First-principles data

[DFT (PBE)] In3GaP4 (space group P-43m, No. 215): bulk modulus = 63 GPa